Simulation summary

Ga<sub>5</sub>InN<sub>6</sub> (Pm), neutral In-on-Ga antisite (site 3 of 5), 24-atom simulation cell / PBE / mean radial shift ⟨Δr⟩ of the defect's first neighbours (negative if inward): 0.135 Å / maximum host-atom displacement: 0.164 Å
PbSi<sub>4</sub>Ge<sub>5</sub> (Cm), neutral Pb-on-Si antisite (site 4 of 4), 30-atom simulation cell / PBEsol / mean radial shift ⟨Δr⟩ of the defect's first neighbours (negative if inward): 0.229 Å / maximum host-atom displacement: 0.231 Å
Mo<sub>2</sub>S<sub>2</sub>SeTe (P3m1), neutral vacant Se site, 24-atom simulation cell / r²SCAN+D3(BJ) / mean radial shift ⟨Δr⟩ of the defect's first neighbours (negative if inward): -0.023 Å / maximum host-atom displacement: 0.037 Å
Sn<sub>3</sub>MgO<sub>4</sub> (I4mm), neutral Mg-on-Sn antisite (site 2 of 2), 32-atom simulation cell / r²SCAN+D3(BJ) / mean radial shift ⟨Δr⟩ of the defect's first neighbours (negative if inward): 0.067 Å / maximum host-atom displacement: 0.145 Å
Fe2CoNiB2 (Fmm2), neutral Co vacancy, 36-atom cell / PBEsol / mean radial shift ⟨Δr⟩ of the defect's first neighbours (negative if inward): -0.041 Å / maximum host-atom displacement: 0.124 Å
ScBa<sub>2</sub>SbO<sub>6</sub> (P4/mmm), neutral vacant O site (next to 2 Sb), 40-atom simulation cell / PBE / mean radial shift ⟨Δr⟩ of the defect's first neighbours (negative if inward): 0.006 Å / maximum host-atom displacement: 0.208 Å
ZnMgO<sub>2</sub> (P3m1), neutral vacant O site (site 5 of 6), 36-atom simulation cell / PBEsol / mean radial shift ⟨Δr⟩ of the defect's first neighbours (negative if inward): -0.091 Å / maximum host-atom displacement: 0.312 Å
GeSi<sub>3</sub> (R-3m), neutral vacant Ge site, 32-atom simulation cell / r²SCAN / mean radial shift ⟨Δr⟩ of the defect's first neighbours (negative if inward): 0.056 Å / maximum host-atom displacement: 0.107 Å
Ge2STe (Cm), neutral Ge vacancy (site 2 of 2), under -2% of biaxial strain in the (100) plane ({0001} on the underlying hexagonal axes), 36-atom cell / PBEsol / mean radial shift ⟨Δr⟩ of the defect's first neighbours (negative if inward): 0.058 Å / maximum host-atom displacement: 0.391 Å
YNi2Si2 (I4/mmm), neutral Si vacancy, 25-atom cell / PBEsol / mean radial shift ⟨Δr⟩ of the defect's first neighbours (negative if inward): -0.039 Å / maximum host-atom displacement: 0.060 Å
Mg2CdHgTe4 (Pm), neutral Mg vacancy (site 1 of 2), 32-atom cell / r²SCAN / mean radial shift ⟨Δr⟩ of the defect's first neighbours (negative if inward): -0.193 Å / maximum host-atom displacement: 0.289 Å
Ti<sub>4</sub>HfN<sub>5</sub> (R-3m), neutral vacant N site (site 1 of 3), 40-atom simulation cell / r²SCAN / mean radial shift ⟨Δr⟩ of the defect's first neighbours (negative if inward): 0.033 Å / maximum host-atom displacement: 0.062 Å